DFT results

PBEsol ΔSCF on r2SCAN+rVV10 geometries predicts that a Cl atom (bonded to Si, and to Ru of the surface; one of 2 alike) of intact adsorbed SiMeCl3 on bare RuAl(110) (coverage 1.00 per nm²) (remark: not checked against measurements; at best metastable, as a reacted form is lower) has a core-level Cl 2p3/2 binding-energy shift (relative to Cl bonded to Si in gaseous SiMeCl3, after adding the adsorbate-free surface's work function) of -1.03 eV. ωB97X-D3(BJ) predicts that gaseous SbMe2(SMe)⁺ (doublet, cation of: (methanethiolato)dimethylantimony) has an antimony–carbon distance (centre to ligand) of 2.107 Å, an internuclear separation R(Sb–S) of 2.324 Å, an angle C-Sb-C of 108 degrees, a smallest C–Sb–S bond angle of 103 degrees and a largest angle subtended at Sb by C and S of 108 degrees. one-shot HSE06 on r2SCAN+rVV10 orbitals and geometries gives a t-HfO<sub>2</sub> (112) slab in vacuum (P42/nmc, 8 cation layers) (orientation given for a 3.6 × 3.6 × 5.2 Å bulk cell, 1 × 2 nitrogen atoms replacing 1 × 3 oxygen atoms per 36 Å² cell on each face) (remark: not checked against measurements) a parent-crystal ΔE vs. bulk monoclinic (P21/c) of 155.5 meV per cation. DD-r2SCAN gives an O vacancy neighboring a Sn vacancy in tetragonal rutile SnO<sub>2</sub> (lowest-energy configuration for each charge state) (remark: not checked against measurements) a relaxation volume (charge state -1, electron reservoir at the VBM) of 5.9 Å3 and a V<sub>rel</sub> (q = -1, E<sub>F</sub> = CBM) of -2.7 Å3. PBE0-D3(BJ)//ωB97X-D3(BJ) predicts that the gas-phase ion-pair formation e⁻ + TaCl5(py) → TaCl5⁻ + pyridine⁺ + e⁻ (py: pyridine) (remark: not checked against measurements) has a thermodynamic threshold energy at 0 K of 7.70 eV. r2SCAN + harmonic transition-state theory predicts that C migration by the interstitial mechanism in Pd in Fm-3m (under 1 bar each of CH4 and H2, as if the solution stayed dilute and no compound formed) (remark: this method missed its lab check on diffusivities; run without spin, though r2SCAN would give the crystal moments; beyond the dilute limit, so only a formal value) has a base-10 logarithm of the permeability in atoms per meter per second at 800 °C of 16.1. transition-state theory with Eckart tunneling on r2SCAN-D4//ωB97X-D3(BJ) gives the gas-phase ligand exchange AlCl3 + Si2H6 → AlHCl2 + SiH3SiH2Cl (remark: not checked against measurements) a log₁₀ of the second-order rate constant (cm³ molecule⁻¹ s⁻¹) in the infinite-pressure limit at 100 °C of -22.4, a log₁₀ of the second-order rate constant (cm³ molecule⁻¹ s⁻¹) in the infinite-pressure limit at 200 °C of -20.7, a log₁₀ of the second-order rate constant (cm³ molecule⁻¹ s⁻¹) in the infinite-pressure limit at 300 °C of -19.5 and a log₁₀ of the second-order rate constant (cm³ molecule⁻¹ s⁻¹) in the infinite-pressure limit at 400 °C of -18.7. scalar-relativistic r2SCAN predicts that an isolated pair of neutral V and Fe atoms (lowest electronic state found, the interaction energy over the bare nuclei's repulsion) (remark: not checked against measurements; r2SCAN's free V atom has a configuration that isn't the lowest in CCSD(T)) has a φ(r = 1.4 Å) of 0.000162, a φ(r = 1.5 Å) of -0.000136 and a φ(r = 1.6 Å) of -0.000281. ωB97X-D3(BJ) predicts that gaseous Sr(OH)2 (name: dihydroxostrontium) has a Hirshfeld charge of the strontium atom of 0.96 e and a Hirshfeld partial charge of each hydroxide ligand of -0.48 e. r²SCAN gives PbPd<sub>2</sub>La<sub>2</sub> in P4/mbm, No. 127 (at the r2SCAN equilibrium geometry) an average Fermi velocity of 5.24 ×10⁵ m/s. r2SCAN molecular dynamics predicts that the Ge PKA in ordered Si<sub>0.5</sub>Ge<sub>0.5</sub> in F-43m, No. 216 (PKA bonded to 4 Si, 144-atom supercell, 0 K, recoil along [-0.08 -1 -0.75], 33° from the direction to a bonded neighbor, impact parameter 0.6 Å relative to the Ge atom 3.9 Å ahead) (remark: not checked against measurements; the atoms were still rearranging at a trajectory's end; the damage lies in a narrow window, as a stronger kick left none) has a TDE for any surviving defect of 16.4 eV and a threshold displacement energy for Frenkel pair formation (not necessarily involving the struck atom) of 49.1 eV. rev-vdW-DF2 gives the dissociation of adsorbed CCHO into adsorbed CCO and H on Mo(111) (remark: this method missed its lab check) an energy barrier for the surface reaction from the adsorbed initial state of 0.60 eV.